First-principles data

crystal, symmetry, case, functional, calculated band gap Eg [eV]
GeSn2, P-3m1, -, hybrid DFT (HSE06), 0.00
AgIn2F7, R-3m, "-2.25% [0001] uniaxial strain, lateral dimensions fixed", hybrid DFT (HSE06), 2.69
Sn6NO, R-3, with the lattice vectors of V6NO, hybrid DFT (HSE06), 0.00
C6H9FO4, P212121, at 6 GPa, r²SCAN+D3(BJ), 4.55